DFT results

* BaScSi (barium scandium silicide) in P4/nmm, (100) surface, 4.8 Å thin film: DFT-r2SCAN work function φ 2.6 eV
* VPtSSe₃ in Cm, sheet, 2-layer stack: rVV10 (remark: doubtful) work function φ 5.1 eV
* Ta-Pd compound Ta₅Pd in P4/mmm, (110) surface, 9.3 Å thin film: r²SCAN+rVV10 work function φ 4.7 eV
* YScCu, (110) film, about 12 Å thick (on the ordered crystal's own axes), with Pd for the outermost Cu: DFT-r2SCAN (remark: doubtful) work function φ 3.2 eV
* Pd-Au-Cu compound Pd₃AuCu in C2/c, (001) surface, 6.7 Å thin film: MS-PBEl work function φ 5.1 eV
* Sc-Rh-Cu compound Sc₃Rh₄Cu in R3̄m, (101̄0) surface, 5.1 Å thin film: DFT-PBEsol work function φ 3.9 eV
* (101)-oriented Pr₂O₂Te surface in I4/mmm, 3.8 Å thin film: PBEsol+SOC work function φ 2.5 eV
* LaCuRhGe₂ (lanthanum copper rhodium germanide) in I4̄m2, (100) surface, 4.2 Å thin film: HSE03 work function φ 3.7 eV
* Y-Au-Sn compound Y₂Au₂Sn in P4₂/mnm, (101) surface, 10.7 Å thin film: r²SCAN+rVV10 work function φ 3.7 eV
* Ca3IrAl3Si2 in P-62m, (10-10) surface, 11.8 Å film: rMS-RPBEl work function φ 2.7 eV
* YB₆ (yttrium boride) in Pm3̄m, (110) surface, 5.8 Å thin film: DFT-HSE06 work function φ 5.2 eV; vs experiment: YB6 (Pm-3m): work function = 2.22 eV (extrapolated to 0 K; increases linearly with temperature, thermionic emission)
* (100)-oriented CaRhGeSi₂ surface in I4mm, 4.2 Å thin film: SCAN+rVV10 work function φ 4.4 eV
* (112̄0)-oriented Sc₂SbS surface in R3m, 5.6 Å thin film: DFT-PBEsol work function φ 3.9 eV
* Rh-Ga compound Rh₃Ga, (111) film, approximately 13 Å thick, with In on the outermost Ga sites: DFT-r2SCAN work function φ 4.7 eV
* Mg-Ag-Cu compound MgAg₂Cu in I4̄m2, (100) surface, 5.9 Å thin film: DFT-PBEsol work function φ 4.1 eV
* Ti₂VSi₃ (titanium vanadium silicide) in Amm2, (010) surface, 7.5 Å thin film: BLYP work function φ 4.1 eV
* Sr-Ca-Au-Al compound SrCaAuAl in Amm2, (110) surface, 6.2 Å thin film: DFT-HSE06 work function φ 3.1 eV
* Zr5AlPb2 in I4/mcm, (101) surface, 12.3 Å film: DFT-HSE06 work function φ 3.6 eV
* Y₂FeC₂ (yttrium iron carbide) in C2/m, (001) surface, 11.3 Å thin film: DFT-r2SCAN (remark: doubtful) work function φ 2.3 eV
* Zr-Au-Cu compound ZrAuCu, (100) film, film thickness ~8 Å: WC work function φ 3.5 eV
* (010)-oriented ScTeSe surface in Cmcm, 21.7 Å thin film: SOGGA work function φ 6.1 eV
* Ti₂ZrMoTe₈ (titanium zirconium molybdenum telluride), neutral Ti vacancy in a sheet, 24-atom simulation cell: DFT-r2SCAN (remark: not the ground state) work function φ 5.3 eV
* Sc-Pt-Sn compound ScPtSn, (110) film, approximately 9 Å thick, with Ni on the outermost Pt sites: rMS-RPBEl work function φ 3.4 eV
* IrRh8 in I4/mmm, (001) surface, 3.8 Å film: DFT-PBEsol work function φ 5.4 eV
* Co-Pt-Ni compound Co₂Pt₂Ni₃ in C2/m, (100) surface, 12.0 Å thin film: DFT-HSE06 (remark: doubtful: the cells may be in different spin or electronic states, so their differences needn't come from the stated change) work function φ 4.2 eV
* Ni-Zn compound Ni₄Zn in R3̄m, (101̄1) surface, 6.5 Å thin film: HISS (remark: doubtful: the cells may be in different spin or electronic states, so their differences needn't come from the stated change) work function φ 4.3 eV
* Ru-Pt compound RuPt in P6̄m2, (112̄0) surface, 5.5 Å thin film: WC work function φ 5.1 eV
* Zr₂S (zirconium sulfide) in P3̄m1, (112̄0) surface, 3.5 Å thin film: HISS work function φ 3.6 eV
* Ti-Ru-Rh-Zn compound TiRuRhZn, (110) film, film thickness ~9 Å: DFT-r2SCAN work function φ 4.6 eV
* V-Pt compound V₇Pt in I4/mmm, (100) surface, 4.2 Å thin film: DFT-HSE06 work function φ 4.6 eV
* Ti-Nb-Pd compound Ti₂NbPd₈ in C2/m, (001) surface, 6.0 Å thin film: DFT-HSE06 work function φ 4.1 eV
* Rb2Ni3S4 in Fmmm, (110) surface, 7.5 Å film: DFT-r2SCAN work function φ 3.8 eV